First-principles data

With rev-vdW-DF2, we obtain for the Ru(c-CH2CHCHCHCHCH)(CO)3 adsorbate on the (10-15) facet of Ru a shortest bond from adsorbate Ru to surface Ru of 2.55 Å, a shortest bond from adsorbate C to surface Ru of 1.95 Å, a shortest bond from adsorbate O to surface Ru of 2.28 Å, a longest C-C bond length within the adsorbate of 1.52 Å, a longest Ru-C bond length within the adsorbate of 2.22 Å and a longest C-O bond length within the adsorbate of 1.23 Å.